Simulation summary

When Ga impurity in OsAl (space group #221) (chemical-potential range limited by precipitation of the pure elements or by vacancies forming spontaneously, without other compounds as competing phases) is calculated with RPBE on r²SCAN geometries (remark: the same calculation in r2SCAN missed its lab check; this route is in doubt), the activation energy for Os-vacancy-mediated diffusion at equilibrium under Os-rich conditions, referenced to the most stable site is 4.11 eV, the activation energy for Al-vacancy-mediated diffusion at equilibrium under Os-rich conditions, referenced to the most stable site is 5.46 eV, the activation energy for Os-vacancy-mediated diffusion at equilibrium under Al-rich conditions, referenced to the most stable site is 3.18 eV and the activation energy for Al-vacancy-mediated diffusion at equilibrium under Al-rich conditions, referenced to the most stable site is 7.42 eV.